According to PBEsol, In3GaAlPAs4 (Cm) has a Ga4AlPAs4–In4AlPAs4 mixing energy (Imm2 endmembers as reference) of 5.4 meV per atom.
At the vdW-DF level, AlGa2In2PAs4 (Cm) (remark: doubtful: it includes the strain energy of another functional's geometry) shows a Ga4AlPAs4–In4AlPAs4 mixing energy (Imm2 endmembers as reference) of 9.034 meV per atom.